r2SCAN+rVV10 gives SiH3(NMe2) adsorbed on Si(100)-(2×1), with one Br on each dimer atom (molecularly adsorbed at 0.85 per nm²) (remark: not checked against measurements) an adsorption energy (negative if bound) of -0.38 eV. rev-vdW-DF2//r2SCAN+rVV10 gives WF6 on vicinal-silanol-terminated α-quartz SiO2(10-10) (7.6 silanols per nm²) (molecularly adsorbed at 0.76 per nm²) (remark: the same calculation in r2SCAN+rVV10 missed its lab check) an adsorption energy (negative if bound) of -0.24 eV.